According to r2SCAN+rVV10, C12H17ClN4O (P-1) has an elastic constant (C11) of 17.8 GPa, an elastic constant (C12) of 9.4 GPa, an elastic constant (C13) of 8.7 GPa, an elastic constant (C22) of 31.6 GPa, an elastic constant (C23) of 10.5 GPa and an elastic constant (C33) of 17.0 GPa. According to r2SCAN, Y2W2C3 (C2/m) has an elastic constant (C46) of -14.3 GPa.